Calculated properties

Sn2GeSi in I-42d, (101) surface by r²SCAN -> surface energy per unit area 0.94 J/m2